formula	symmetry	system	functional	energy in PBEsol above the lower structure in its try's report [meV per atom]
Y2W3O12	P-1	compare: structure	PBEsol against the same structure relaxed again	32
SiO2 (silicon dioxide)	R-3c	compare: structure	PBEsol against the same structure relaxed again	39